| Crystal | Symmetry | Theory | Shear elastic modulus [GPa] | Young's modulus of elasticity [GPa] | measured |
|---|---|---|---|---|---|
| CoSn-type PtTl | - | DFT-r2SCAN | 40 | 107 | - |
| CeHfNi2 | Amm2, no. 38 | DFT-r2SCAN | 35 | 95 | - |
| FeCo2Al8 | Immm, no. 71 | DFT-r2SCAN | 81 | 202 | - |
| MoN2 | P-6m2, no. 187 | DFT-r2SCAN | 218 | 541 | - |
| Ge | P43212 | DFT-r2SCAN | 55 | 127 | Ge (Fd-3m): shear modulus 55 GPa (polycrystal, 298 K), Young's modulus 131.6 GPa (isotropic aggregate from single-crystal data) |
| Sr7CaRh8Te8O48 | C2, no. 5 | DFT-r2SCAN | 47 | 123 | - |
| PbGe3 | P-4m2, no. 115 | r2SCAN+rVV10 | 33 | 83 | - |
| TaGe | P213, no. 198 | DFT-PBEsol | 99 | 253 | - |
| B2 IrAl | Pm-3m | DFT-r2SCAN | 132 | 338 | - |
| ScAuSi | P-6m2, no. 187 | r2SCAN+rVV10 | 76 | 191 | - |
| La6GaSi2 | P-62m, no. 189 | r2SCAN+rVV10 | 23 | 59 | - |
| Ni2Si3 | P63/mmc | DFT-r2SCAN | 72 | 189 | - |
| Gd4PdO7 | P-1, no. 2 | DFT-r2SCAN | 65 | 171 | - |
| DyScSb | P4/nmm, no. 129 | r2SCAN+rVV10 | 48 | 120 | - |
| Y2CdGe2 | P4/mbm, no. 127 | DFT-r2SCAN | 53 | 130 | - |
| Li2MoO4 | R-3 | DFT-r2SCAN | 18 | 48 | - |
| Li2FeScSi4O12 | C2, no. 5 | r2SCAN+U | 66 | 166 | - |
| Co2SiO4 | Pnma | DFT-r2SCAN | 60 | 159 | shear modulus 62 GPa (olivine, single crystal, 298 K, Hill average of single-crystal constants, resonance) |
| ordered Mn5Sn1.5Si1.5 | P-62m, no. 189 | DFT-r2SCAN | 46 | 119 | - |
| CuZn2AlSe4 | I-4, no. 82 | r2SCAN+rVV10 | 30 | 80 | - |
| Ti2Ga3 | P4/m, no. 83 | DFT-r2SCAN | 79 | 195 | - |
| RhPt2 | I4/mmm, no. 139 | DFT-r2SCAN | 96 | 256 | - |
| CaRh2Si | Pnma, no. 62 | DFT-r2SCAN | 45 | 120 | - |
| Fe13Sn3 | Pm-3m, no. 221 | DFT-r2SCAN | 47 | 128 | - |